DFT results

compound & symmetry & case & theory & result \\
\hline
Na2PtSe2 (sodium platinum selenide) & Cmc21 & +2.4% uniaxial strain parallel to [010] & HSE06 & first-shell Pt bond distance (max.) 2.472 Å; average lateral strain -0.741 % \\
ScTiCu4SiAl & P4/mmm & - & PBEsol+DMFT & maximum long-time d-shell magnetic moment in the paramagnetic phase 0.134 μB; maximum short-time (τ = 0) d-shell moment 1.655 μB; quasiparticle mass enhancement factor m*/mb 1.104 \\
CaHgI2 (calcium mercury iodide) & R-3m & biaxial ε∥ = +4.5%, (11-20) plane & PBEsol & strain energy Es 7.543 meV/atom; mean in-plane stress σ∥ (positive = tensile) 0.602 GPa \\
ScVO2Br2 & Pmm2 & - & r²SCAN+D3(BJ) & crystal density 4.179 g/cc; ⟨dNN⟩ 2.207 Å; average bond length from Sc to its 4 closest atoms 2.083 Å; average bond length from V to its 4 closest atoms 2.056 Å \\